Simulation summary

Task: estimate the DD-PBE0 on HSE06 geometries result for interstitial Mo in 4H-SiC (P63mc, #186) (4H stacking, Q = +3 e, electron spin 3/2, defect symmetry ≈ C_3v) (remark: the ground state is unsure).
Answer: net spin on all the C atoms 1.14 electrons, net spin on all the Mo atoms 1.47 electrons and net spin on all the Si atoms 0.40 electrons

Q: What does DD-r2SCAN give for a defect pair of In at a substitutional site and interstitial Ni in Si-I (most favourable atomic arrangement for each defect charge)?
A: The transition level above valence band (0/-1) is 0.59 eV, the pressure coefficient of the transition level's height above the valence band (0/-1) is -15 meV/GPa and the pressure coefficient of the transition level's depth below the conduction band (0/-1) is -2 meV/GPa.

Task: estimate the rev-vdW-DF2//r2SCAN+rVV10 result for the etch step *Al + *NH2 + HBr(g) → *Al-Br + NH3(g) (HBr turning NH2 into NH3; once the site has reacted with 1 HBr) on AlN(10-10) surface with one terminal Al-F bond per top-layer Al and one terminal N-H bond per top-layer N (simulation cell of 0.93 nm²) (remark: not checked against measurements; a higher saddle may lie on the way; a lower path may exist; includes the relief of any strain from the step before; the reference surface relaxed to a lower form; the saddle covers only a later part of the step; the saddle covers only part of the step).
Answer: reverse barrier (from the adsorbed products) 0.08 eV

Q: What does ωB97M-V/C-PCM//B3LYP-D4 give for aqueous-phase rupture of the Si–O linkage in Si(OH)2F-OSi(OH)3, a cluster mimicking SiO2, by HF2⁻ in the presence of NH4⁺ (associative reaction path, 1 M etchant as a preformed complex, 3 added explicit waters) (remark: this method missed its lab check)?
A: The Gibbs energy of the reactant complex relative to the separated reactants (25 °C) is 3.0 kJ/mol.